Crystal & System & Method & Remark & Result \\
\hline
RuO$_{4}$ on Si(100)-(2×1) with each dimer atom capped by a single Cl & coverage 0.85 per nm², intact & r²SCAN+rVV10 & at best metastable, as a reacted form is lower in r2SCAN+rVV10; a bond of the surface opens & shortest bond length between an O atom of the adsorbate and an Si atom of the surface 1.69 Å; largest Δr(Ru–O) upon adsorption 0.226 Å \\
iPrOH adsorbed on bare CoSi2(111), ending in a Si-Co-Si trilayer & coverage 0.91 per nm², intact & vdW-DF2 & - & shortest bond length between an O atom of the adsorbate and an Si atom of the surface 2.04 Å \\
EtOH adsorbed on bare NiSi(010), in the setting Pnma, whose b is the shortest axis & coverage 0.89 per nm², intact & r²SCAN+rVV10 & the thin slab distorts; the surface is metastable, as it has a lower form & shortest bond length between an O atom of the adsorbate and an Si atom of the surface 1.85 Å; largest Δr(C–O) upon adsorption 0.054 Å; largest Δr(O–H) upon adsorption 0.048 Å \\
acac adsorbed on Si-terminated NiSi2(111) & acac: acetylacetonate & rev-vdW-DF2 & - & closest O(ads)–Si(surf) contact 1.75 Å; max. C-C bond length (adsorbate) 1.49 Å; C–O bond distance in the adsorbate 1.31 Å \\